r²SCAN with HSE06 band edges run on niocalite Ca7NbSi4O17F, O(F) center finished: zero phonon line (electron capture at charge 0) = 3.89 eV, relaxation energy (electron capture at charge 0) = 1.46 eV, mean phonon energy (electron capture at charge 0) = 51 meV, emission peak if radiative (electron capture at charge 0) = 2.43 eV, emission width at 300 K (electron capture at charge 0) = 0.74 eV
DFT-HSE06 run on CuAu-ordered CuInS2 [P-4m2], Cu on In's site finished: zero phonon line (hole capture at charge -2) = 0.82 eV, relaxation energy (hole capture at charge -2) = 0.09 eV, emission peak if radiative (hole capture at charge -2) = 0.74 eV, emission width at 300 K (hole capture at charge -2) = 0.16 eV
r²SCAN with HSE06 band edges run on Ba3CdTa2O9 [P-3m1], W(Ta) center (remark: further charges may be stable) finished: zero phonon line (hole capture at charge 0) = 4.02 eV, relaxation energy (hole capture at charge 0) = 0.94 eV, mean phonon energy (hole capture at charge 0) = 80 meV, lower bound on the Huang Rhys factor (hole capture at charge 0) = 11.7, classical barrier to nonradiative capture (hole capture at charge 0) = 2.54 eV, emission peak if radiative (hole capture at charge 0) = 3.08 eV
r²SCAN with HSE06 band edges run on delafossite AgGaO2 [R-3m], Ga(Ag) center (remark: further charges may be stable) finished: zero phonon line (electron capture at charge +2) = 1.06 eV, relaxation energy (electron capture at charge +2) = 0.52 eV, mean phonon energy (electron capture at charge +2) = 57 meV, lower bound on the Huang Rhys factor (electron capture at charge +2) = 9.0, classical barrier to nonradiative capture (electron capture at charge +2) = 0.15 eV, emission peak if radiative (electron capture at charge +2) = 0.55 eV